With r²SCAN, from the Fermi surface, we obtain for Mg3Rh8Tl4Sn3 (P4/mmm) a mean plasma frequency of 3.67 eV.